Computed values

The (11-20) surface of TiVInC in P63mc (7.6 Å film) was studied in N12, where its work function Φ equals 3.34 eV. Within HISS, the (110) surface of YAg8 in I4/mmm, No. 139 (t_film = 18.6 Å) is found to have a work function Φ of 4.08 eV. Within HSE06, the (110) surface of Mg3AuZn2 in P4/mmm (9.3 Å film) (remark: doubtful: the cells may differ in a second way, such as a distortion that only some of them made, so their differences needn't come from the stated change) is found to have a work function Φ of 3.98 eV. The (110) surface of ScHf4Rh5 in P4/mmm, No. 123 (t_film = 4.6 Å) was studied in LDA, where its work function Φ equals 3.74 eV. Within r2SCAN, the (10-10) surface of Sc3RuGa2Al3 in P-62m (5.7 Å film) is found to have a work function Φ of 3.40 eV. A film, in (111) orientation, of TaRh3 (slab thickness of about 11 Å) was studied in r2SCAN, where its work function Φ equals 4.99 eV. The (11-20) surface of TiNbC in R3m, No. 160 (t_film = 7.7 Å) was studied in PBEsol, where its work function Φ equals 3.35 eV. The (001) surface of TaNb2W8 in C2/m, No. 12 (t_film = 13.7 Å) was studied in PBEsol, where its work function Φ equals 3.98 eV.